Formula, Method, Remark, Result
cobalt grain boundary diffusion in fcc copper at the Σ9 (221)[1-10] symmetric tilt GB, DFT-PBEsol, the same calculation in r2SCAN missed its lab check, "activation energy for diffusion along [1-10] (including any defect formation energy) 1.16 eV; activation energy for diffusion along [11-4] (including any defect formation energy) 1.16 eV; activation energy in the easiest direction minus the bulk value -1.20 eV; lowest grain-boundary diffusion activation energy relative to bulk, including the segregation energy -1.20 eV"
Mo self-diffusion along the Σ5 (001) twist grain boundary in bcc Mo, DFT (r2SCAN), this method missed its lab check, activation energy for diffusion along [310] (including any defect formation energy) 1.89 eV; activation energy for diffusion along [-130] (including any defect formation energy) 1.89 eV; activation energy in the easiest direction minus the bulk value -2.52 eV
GB diffusion of Ni in the Σ5 (310)[001] symmetric tilt GB of fcc Al, RPBE, the same calculation in r2SCAN missed its lab check, "activation energy for diffusion along [001] (including any defect formation energy) 0.81 eV; activation energy for diffusion along [1-30] (including any defect formation energy) 1.34 eV; activation energy in the easiest direction minus the bulk value -0.63 eV; lowest grain-boundary diffusion activation energy relative to bulk, including the segregation energy -1.43 eV"